Formula, Space group, System, Functional, Work function [eV]
NbVAsP, P21/m, (102) surface, r²SCAN, 4.02